First-principles data

- ordered CsNa0.5Li0.5Te0.25Se0.75 (Fmm2): LDA alloy formation enthalpy from the P-4m2 parent compounds Cs2NaLiTe2 and Cs2NaLiSe2 9.280 meV atom⁻¹, orientationally averaged effective hole mass (harmonic average) 0.890 m_e
- Cs4Na2Li2Te3Se (Fmm2): B3LYP (remark: doubtful: it includes the strain energy of another functional's geometry) alloy formation enthalpy from the P-4m2 parent compounds Cs2NaLiTe2 and Cs2NaLiSe2 6.937 meV atom⁻¹
- ordered CsNa0.5Li0.5Te0.5Se0.5 (I212121): HSE06 (remark: doubtful: it includes the strain energy of another functional's geometry) alloy formation enthalpy from the P-4m2 parent compounds Cs2NaLiTe2 and Cs2NaLiSe2 10.24 meV atom⁻¹